Calculated properties

Within PBEsol ΔSCF on r2SCAN+rVV10 geometries, a surface Hf atom (bonded to 6 O, and to O of the adsorbate; 1.1 Å below the adsorbate-free surface's top heavy atom) beside intact adsorbed Si(OEt)4 on clean m-HfO₂(001) (coverage 0.95 per nm²) (remark: its lab check passed, but had no case like this; the surface is metastable, as it has a lower form; partly dissociated, with a bond stretched by over 18%; at best metastable, as a reacted form is lower; less sure for a transition metal in a compound) is found to have a Hf 4f7/2 chemical shift referenced to the substrate's own Hf 4f7/2 line of 0.31 eV.